With GGA-PBEsol, we obtain for the Co2 Fe3 Ni1 (110) surface in P4/mmm (6.1 Å thick film) a density of states within about 0.2 eV of the Fermi level of 0.751 states/eV per atom and a largest spin moment on one atom of 2.988 μB.

Calculations on the As1 In3 P2 (100) surface in Imm2 (6.3 Å thick film) with r2SCAN+D4 yield an ionization energy of 5.32 eV.